{"formula": "tetragonal strontium titanate", "case": "Ti-site Tc (Tc_Ti), spin state with total moment 1 μB for defect charge +2 and 2 μB for defect charge +1", "xc": "HSE06 hybrid DFT", "remark": "depends on the cell's size; may include a distortion of the host itself", "total mass-weighted distortion ΔQ (+2/+1) [amu^½ Å]": 1.79, "peak atomic displacement for the +2/+1 charge-state pair [Å]": 0.10}
{"formula": "Li/B co-substituted wurtzite ZnO with cation-site fractions of 4.17% Li and 4.17% B", "case": "stress-free, one Zn44Li2B2O48 SQS, most favourable unconstrained ferroelectric reversal path identified in a cell of 48 f.u.", "xc": "r2SCAN+rVV10", "average volume per cation in the transition-state structure [Å³]": 23.04, "transition-state c/a ratio": 1.605, "calculated Eg (at the transition state) [eV]": 1.30}
{"formula": "bare Ge(100), with buckled dimers (p(2×2))", "case": "one impact of a neutral 25 eV Ar atom, incident along the normal, aimed at a point 0.1 Å from the middle of the widest gap between the top atoms, on a line that passes 1.88 Å from Ge 1.6 Å below the top and 0.26 Å from Ge 3.0 Å below the top, slab at 0 K, at the moment of the greatest force on the projectile", "xc": "RPBE on r2SCAN geometries", "remark": "not checked against measurements; one trajectory, not a mean", "E_pot − E_pot(slab at rest, projectile at ∞) [eV]": 17.68}
{"formula": "a-InGaO (In:Ga = 2:1)", "case": "O atom (bonded to 4 In; 3.37 Å from the defect) at an O vacancy with one H 2.6 Å away (charge -1; as H on metal; the missing O was bonded to 2 In and 1 Ga; the metals nearest to the vacant site are In at 1.4 Å, In at 1.9 Å, Ga at 2.2 Å, In at 3.4 Å and In at 3.4 Å)", "xc": "r2SCAN meta-GGA", "remark": "such values missed their lab check; a learned potential made the glass; metals trap two of the electrons, and in HSE06 such forms are almost never as stable as charge +1", "¹⁷O quadrupolar coupling constant C_Q [MHz]": 2.09, "asymmetry parameter of the nuclear quadrupole interaction": 0.66}
{"formula": "5-atom Zn cluster on bare β-Mo2N(001)", "case": "no reaction with the surface", "xc": "RPBE", "remark": "the same calculation in r2SCAN+rVV10 missed its lab check", "energy difference between heaped or upright and flat-lying structures (former minus latter) [eV]": 1.15}
{"formula": "α-cristobalite SiO2(101) surface with 4.9 single silanol groups/nm²", "case": "reaction O-Zr(C5H5)(NMe2)(OH)* + H2O → O-Zr(C5H5)(OH)2* + HNMe2 (co-reactant's ligand exchange; following O-H* + ZrCp(NMe2)3 → O-Zr(C5H5)(NMe2)2* + HNMe2 and then O-Zr(C5H5)(NMe2)2* + H2O → O-Zr(C5H5)(NMe2)(OH)* + HNMe2; the grafted Zr is bonded to one O of the surface), calculated in a cell of 1.63 square nanometers", "xc": "transition-state theory on rev-vdW-DF2//r2SCAN+rVV10", "remark": "r2SCAN+rVV10 missed its lab check on barriers", "lg(r/s⁻¹) per vacant site for reaction from the gas phase at 400 °C and 1 Torr": 5.0, "base-10 logarithm of the forward reaction rate constant (s⁻¹) from the adsorbed complex at 100 °C": 9.4, "base-10 logarithm of the forward reaction rate constant (s⁻¹) from the adsorbed complex at 200 °C": 10.5, "base-10 logarithm of the forward reaction rate constant (s⁻¹) from the adsorbed complex at 300 °C": 11.1, "base-10 logarithm of the forward reaction rate constant (s⁻¹) from the adsorbed complex at 400 °C": 11.6}
{"formula": "β-silicon nitride", "case": "Si-site Al (Al_Si), neutral charge state, 1 unpaired electron, defect concentration 1 × 10²⁰ cm⁻³, T = 300 K, RTA", "xc": "HSE06 (partly with r2SCAN force constants) + T-matrix and Boltzmann transport", "remark": "the same calculation in r2SCAN missed its lab check; leaves out scattering by the defect's spin or reorientation; this method makes the pure crystal's conductivity far too high", "vibrational frequency below which modes carry 50% of the phonon heat flux [THz]": 3.8, "phonon mean free path at 50% cumulative thermal conductivity [nm]": 350}
{"formula": "NO* on Al/Cu-terminated η2-CuAl(001), Miller indices in the b < c < a setting", "xc": "rev-vdW-DF2", "remark": "this method missed its lab check on binding energies", "harmonic Gibbs free energy of adsorption at 10 Pa and 200 °C [eV]": -1.40, "harmonic Gibbs free energy of adsorption at 10 Pa and 300 °C [eV]": -1.14, "harmonic Gibbs free energy of adsorption at 10 Pa and 400 °C [eV]": -0.89}